Simulation summary

According to r²SCAN+rVV10, single Y atom on freestanding monolayer 1H-WS2 with a V_W defect (remark: not checked against measurements; a trap on the path costs more to leave; leaving the opening costs more) has a through-sheet diffusion barrier from where the atom lands of 0.16 eV.

At the r²SCAN+rVV10 level, isolated Ta atom on defective free-standing ML 1H-MoTe2 (one V_Te, upper Te sublayer) (remark: not checked against measurements; leaving the opening costs more) shows an E_b(top→bottom) through the sheet, referenced to the landing site of 1.96 eV and a bottom-to-top penetration barrier (E_b) from the as-landed adsorbed state of 2.13 eV.

At the RPBE on r²SCAN+rVV10 geometries level, one Rh atom on free-standing graphene with a V_1 defect (single C vacancy) (remark: not checked against measurements; leaving the opening costs more) shows a through-sheet diffusion barrier from where the atom lands of 3.86 eV.

At the rev-vdW-DF2 on r²SCAN+rVV10 geometries level, single Au atom on freestanding 1H-MoSe2 monolayer with two adjacent Se column vacancies (four Se atoms missing) (remark: not checked against measurements) shows a through-sheet diffusion barrier from where the atom lands of 2.07 eV.

At the RPBE on r²SCAN+rVV10 geometries level, Ti adatom on freestanding O-doped divacancy graphene with 4 O atoms substituted at the vacancy edge (remark: not checked against measurements; leaving the opening costs more) shows a through-sheet diffusion barrier from where the atom lands of 0.53 eV.

At the RPBE on r²SCAN+rVV10 geometries level, lone Sn adatom on a suspended 1H-MoS2 sheet, one layer thick, where the three S columns around one ring are vacant (remark: not checked against measurements; leaving the opening costs more) shows a through-sheet diffusion barrier from where the atom lands of 2.78 eV.

At the r²SCAN+rVV10 level, Y adatom on free-standing graphene with a tetravacancy (one C and its three nearest neighbours removed) (remark: not checked against measurements; a trap on the path costs more to leave; leaving the opening costs more) shows a through-sheet diffusion barrier from where the atom lands of 0.12 eV.

At the rev-vdW-DF2 on r²SCAN+rVV10 geometries level, a single Li atom on unsupported pristine monolayer hexagonal BN at 6% equibiaxial tensile strain (remark: not checked against measurements) shows a through-sheet diffusion barrier from where the atom lands of 4.18 eV.

At the rev-vdW-DF2 on r²SCAN+rVV10 geometries level, Bi (single atom) / free-standing pristine 1L 1T-TiS2 (remark: not checked against measurements; assumes that the spin changes freely) shows a through-sheet diffusion barrier from where the atom lands of 3.55 eV.

According to rev-vdW-DF2 on r²SCAN+rVV10 geometries, one Fe atom on an ideal, vacancy-free GaSe ML membrane (freestanding) (remark: not checked against measurements; a trap on the path costs more to leave) has a through-sheet diffusion barrier from where the atom lands of 0.10 eV.

According to rev-vdW-DF2 on r²SCAN+rVV10 geometries, one Ni atom on free-standing monolayer 1H-MoS2 with one S vacancy in the upper face, at 6% biaxial tension (remark: not checked against measurements; assumes that the spin changes freely) has an E_b(top→bottom) through the sheet, referenced to the landing site of 1.24 eV and a bottom-to-top penetration barrier (E_b) from the as-landed adsorbed state of 0.42 eV.

According to rev-vdW-DF2 on r²SCAN+rVV10 geometries, single Al atom on freestanding 1T-HfSe2 monolayer with one Se vacancy in the top Se layer (remark: not checked against measurements; assumes that the spin changes freely) has an E_b(top→bottom) through the sheet, referenced to the landing site of 1.58 eV and a bottom-to-top penetration barrier (E_b) from the as-landed adsorbed state of 1.27 eV.

At the rev-vdW-DF2 on r²SCAN+rVV10 geometries level, Ag single atom on a free-standing 1H-WSe2 monolayer with a single O-for-Se substitution in the top Se layer (remark: not checked against measurements) shows an E_b(top→bottom) through the sheet, referenced to the landing site of 4.59 eV and a bottom-to-top penetration barrier (E_b) from the as-landed adsorbed state of 4.54 eV.

According to r²SCAN+rVV10, one W atom on suspended single-layer 1T-PtS2 with a closest-spaced pair of V_S, one per face (remark: not checked against measurements; the empty opening is metastable; a trap on the path costs more to leave) has a through-sheet diffusion barrier from where the atom lands of 0.10 eV.

According to r²SCAN+rVV10, Mn (single atom) / free-standing pristine 1L 1T-SnS2 (remark: not checked against measurements; assumes that the spin changes freely) has a through-sheet diffusion barrier from where the atom lands of 2.76 eV.

At the r²SCAN+rVV10 level, one Mg atom on free-standing monolayer 1T-HfS2 with one S vacancy in the upper face (remark: not checked against measurements; may not be converged; assumes that the spin changes freely) shows an E_b(top→bottom) through the sheet, referenced to the landing site of 3.22 eV and a bottom-to-top penetration barrier (E_b) from the as-landed adsorbed state of 2.39 eV.